Within rev-vdW-DF2, an adatom of Se on free-standing monolayer WSe2 (2H) under 2% biaxial compression (remark: not checked against measurements) is found to have a formation energy for q = 0 with μ_Se = E(bulk Se) of 1.45 eV, a defect formation energy in the neutral charge state, W-rich limit of 2.17 eV and a defect formation energy in the neutral charge state, Se-rich limit of 1.45 eV.

Within DFT-HSE06, C on N's site in free-standing monolayer h-BN (remark: not checked against measurements) is found to have a formation energy when neutral (from graphite and N2 gas) of 4.41 eV.

Within DFT-HSE06, tantalum atom replacing molybdenum in a free-standing 2H-MoSe2 monolayer (remark: not checked against measurements) is found to have a neutral-defect formation energy versus bcc Ta and bcc Mo of -0.33 eV.

Within r2SCAN+rVV10, lead atom replacing sulfur in a free-standing 2H-MoS2 monolayer (remark: a lower bound, as the guest's own compounds aren't counted; not checked against measurements) is found to have a neutral defect formation energy (Mo-rich, Pb from fcc Pb) of 1.29 eV and a neutral defect formation energy (S-rich, Pb from fcc Pb) of 2.68 eV.

Within rev-vdW-DF2, free-standing 2H-MoTe2 monolayer containing Nb_Mo beside V_Te (remark: not checked against measurements) is found to have a formation energy when neutral (from bcc Nb, bcc Mo and solid Te) of 1.88 eV.

cobalt atom replacing sulfur in a free-standing 2H-WS2 monolayer was studied in rev-vdW-DF2 (remark: not checked against measurements), where its formation energy when neutral (from hcp Co and α-S) equals 4.23 eV.